Task: estimate the MACE-MPA-0 (machine-learned potential) result for IrCo2NiSi4 (Pm, monoclinic) (remark: doubtful: it relaxed to a cell whose proportions differ from the given one's by over 8%).
Answer: bulk modulus B_0 180 GPa